When the band of the bend of OH bonded to Hf and Si (2 modes per cell) at the reacting site after the step O-H* + HfCl4 → O-HfCl3* + HCl on Si(111), with one OH on each top Si atom (1.2 nm² cell) is calculated with PBEsol (remark: not checked against measurements; an idealized termination; the product may have lower forms), the surface-normal component of the infrared intensity per cell is 170 km/mol. When the band of the O-H stretch of hydrogen-bonded OH bonded to Ga and Hf (one mode per cell) at the reacting site after the step O-H* + GaEt3 → O-GaEt2* + C2H6 on HfO₂(1̄11) (monoclinic, hydroxylated, terminal OH 2.3/nm², bridging OH 2.3/nm²) (1.3 nm² cell) is calculated with PBEsol (remark: not checked against measurements; the product may have lower forms), the surface-normal component of the infrared intensity per cell is 0.3 km/mol.